First-principles data

Q: What does PBEsol give for Rb3RhCl5F (Cm) (remark: doubtful: the cell and its end members may not have kept one structure)?
A: The energy of mixing from Rb3RhCl6 and Rb3RhF6 in the P-3m1 structure is 5.881 meV/atom.

Q: What does rev-vdW-DF2 give for monoclinic Cl1 F5 Rb3 Rh1 (Cm) (remark: doubtful: it includes the strain energy of another functional's geometry)?
A: The energy of mixing from Rb3RhCl6 and Rb3RhF6 in the P-3m1 structure is 4.362 meV/atom.